Computed values

| Compound | Theory | Remark | Result |
|---|---|---|---|
| aluminum-doped 4H-SiC with a doping concentration of 10^18.5 cm⁻³, grown at 1750 °C and anion share 1 | HSE06 defect energies in mass action | - | log10 of the p-type carrier density in 1/cm³ 17.41; log10 of the number of compensating elementary charges per cm³ 13.08; dopant supersaturation -0.923 eV |
| WS2 grown in a hydrogen ambient (10^−3.5 bar, 600 °C, anion share 0.3) with Ta at a doping level of 10^19.3 cm⁻³ and given a post-growth anneal at 425 °C | HSE06 defect energies in mass action | hydrogen from H2 or its compound with the anion, whichever gives it the lower chemical potential | log10 of the p-type carrier density in 1/cm³ 18.05; dopant supersaturation -0.542 eV |
| GaAs grown at 875 °C (anion share 0.5) with Be at a doping level of 10^18.5 cm⁻³ | VASP (PBEsol with hybrid band edges) | - | log10 of the p-type carrier density in 1/cm³ 18.50; log10 of the solubility limit in cm⁻³ 20.15; dopant supersaturation -0.751 eV |
| GaSb grown in a hydrogen ambient (10^−1 bar, 600 °C, anion share 0.7) with Zn at a doping level of 10^20.05 cm⁻³ and given a post-growth anneal at 400 °C | Our DFT code (r2SCAN) | - | log10 of the p-type carrier density in 1/cm³ 20.05; acceptor depth 0.0106 eV; log10 of the number of compensating elementary charges per cm³ 13.9; log10 of the solubility limit in cm⁻³ 20.75; dopant supersaturation -0.497 eV |